Computed values

[r²SCAN] La5 O1 Si2 Sn1 (space group #140): formation energy from the elements = -1.36 eV per atom
[r²SCAN] S1 Se2 Th3 (space group #71): formation energy from the elements = -1.82 eV per atom
[HSE] F12 Mn7 (space group #148): formation energy from the elements = -2.60 eV per atom
[r²SCAN] As2 Ge1 Sr5 (space group #139): formation energy from the elements = -0.78 eV per atom
[r²SCAN+rVV10] Cr2Mo2Te5 (space group P-1): formation energy from the elements = -0.35 eV per atom
[r²SCAN+rVV10] Bi2 O5 Ru1 (space group #2): formation energy from the elements = -1.25 eV per atom
[r²SCAN+rVV10] Ag1 Al1 Ir2 Zn6 (space group #166): formation energy from the elements = -0.23 eV per atom
[r²SCAN] palladium ditelluride (space group #227): formation energy from the elements = -0.28 eV per atom [expt.: PdTe2 (P-3m1): formation enthalpy -75.75 kJ/mol (298.15 K, solution calorimetry)]
[r²SCAN+U] Cr1 O6 Pt2 Ti1 (space group #6): formation energy from the elements = -1.83 eV per atom
[r²SCAN+rVV10] Al2 O6 Sn1 Zn1 (space group #146): formation energy from the elements = -2.55 eV per atom
[r²SCAN+rVV10] Hg2 O1 S1 (space group #1): formation energy from the elements = -0.55 eV per atom
[r²SCAN] molybdenum mononitride (space group #221): formation energy from the elements = -0.44 eV per atom [expt.: MoN (phase not stated): formation enthalpy -70 kJ/mol]
[r²SCAN] Al9 Ca4 Lu2 Mn3 (space group #5): formation energy from the elements = -0.32 eV per atom
[rev-vdW-DF2] Sb2 Sr2 Te3 (space group #15): formation energy from the elements = -0.93 eV per atom
[r²SCAN] B8 Fe3 Mn1 (space group #6): formation energy from the elements = -0.12 eV per atom
[r²SCAN] Co1 Si2 Y1 (space group #166): formation energy from the elements = -0.74 eV per atom